First-principles data

adsorbate-free Al(111) surface, ordered monolayer of the phosphonic acid C18H39O3P (R-PO(OH)2 → RPO3* + H2, R = octadecyl), coverage 4.84 molecules nm⁻², 1 per surface cell by BEEF-vdW on rev-vdW-DF2 geometries (remark: not checked against measurements; a thicker slab binds a little more weakly; the molecules pull a cation off the surface, and may etch it) => reaction energy per molecule (from the uncoated surface and the gas, negative if favourable) -4.73 eV
bare rutile TiO2(110), ordered monolayer of the carboxylic acid C12H24O2 (R-COOH → RCOO* + H*, R = undecyl, H* on a surface anion), 5.23 molecules per nm², 2 per cell by BEEF-vdW on rev-vdW-DF2 geometries (remark: not checked against measurements; sensitive to the slab's thickness; not every molecule is bonded to the surface; protons moved, so the layer isn't quite the equation's product) => reaction energy per molecule (from the uncoated surface and the gas, negative if favourable) -1.64 eV